First-principles data

formula & system & theory & remark & result \\
\hline
indium gallium oxide (amorphous, 3 In per 1 Ga) & O atom (bonded to 2 In and 1 Ga; 3.31 Å from the defect) at an O vacancy (charge +2; the missing O was bonded to 1 In and 2 Ga; nearest metals Ga at 2.1 Å, In at 2.3 Å, Ga at 2.8 Å, In at 3.4 Å and Ga at 3.4 Å) & LAK on r²SCAN geometries & such values missed their lab check; a learned potential made the glass; includes a lasting rearrangement of the glass & ¹⁷O quadrupole coupling constant (C_Q) 4.68 MHz \\
ionizing collision of an electron with a free GaCl₃(NH₃) molecule producing GaCl₂(NH₃) + Cl⁺ + 2e & - & CCSD(T)//ωB97X-D3(BJ) & not checked against measurements & 0 K thermochemical threshold energy 17.43 eV \\
non-crystalline SiO₂ carrying 4.1 Si-CH₃ terminations per nm² of surface & surface Si atom (bonded to 3 O, and to O of the adsorbate; 1.5 Å below the adsorbate-free surface's top heavy atom) beside reacted O3 (split into CH3O (with CH3 from the slab, with no bond to the surface) and O2 (on C and Si)), coverage 0.69 per nm² & r²SCAN+rVV10 & one small patch, and a learned potential made the glass; other products may be lower & distance from Si to its nearest bonded O neighbour 1.61 Å; longest Si–O bond length 1.66 Å; bond length between surface Si and adsorbate O 1.66 Å \\
Ti-doped t-ZrO₂ (P42/nmc, 12.5% Ti on cation sites) & clamped to the polar phase's (001) plane at -2% biaxial strain, in its own lowest orientation, one quasi-random Zr28Ti4O64 cell & r2SCAN & the same calculation in r2SCAN+rVV10 missed its lab check; the tetragonal cell is distorted, and is tetragonal only on average & orientationally averaged static dielectric constant, clamped cell 46.2; out-of-plane static permittivity at fixed strain, fourfold axis in plane 67.4; lowest principal low-frequency permittivity at constant strain, electronic plus ionic 19.3; intermediate principal static κ at fixed strain 50.0; highest principal component of the static clamped-strain permittivity 69.3 \\